Simulation summary

rMS-RPBEl gives ordered InSb2O4Br0.5Cl0.5 (I4/mmm) a harmonic mean of the directional hole effective masses of 0.730 mₑ and a median optical transition energy of 5.842 eV.